Computed values

Formula & Symmetry & System & Method & Remark & Isotropic ¹³⁹La hyperfine coupling a [MHz] & Axial ¹³⁹La hyperfine coupling b (A∥ = a + 2b) [MHz] \\
\hline
hexagonal La2O3 & P-3m1 & germanium–germanium defect pair (Ge_La–Ge_La), charge +1, spin 1/2, about C1 symmetry, nucleus: La with 7 O at 2.31 to 3.03 Å, 4.89 Å from the atom with the most spin & PBEsol on HSE06 geometries & this charge is never the stable one; the isotropic part lacks core polarization & 18.5 & 2.81 \\
sapphire (Al2O3) & - & hafnium–lanthanum defect pair (Hf_Al–La_Al), charge +2, spin 1/2, about C1 symmetry, nucleus: La with 11 O at 2.13 to 3.06 Å, part of the defect, 4.13 Å from the atom with the most spin & DD-PBE0 on HSE06 geometries & the isotropic part lacks core polarization & 57.5 & 43.1 \\
monoclinic ZrO2 & - & lanthanum–hydrogen defect pair (La_Zr–H_i), charge -1, spin 1/2, about C1 symmetry, nucleus: La with 7 O at 2.26 to 2.46 Å, part of the defect, 3.61 Å from the atom with the most spin & r2SCAN on HSE06 geometries & hardly checked against measurements for such a metal; this charge is never the stable one; the isotropic part lacks core polarization & -4.99 & 0.54 \\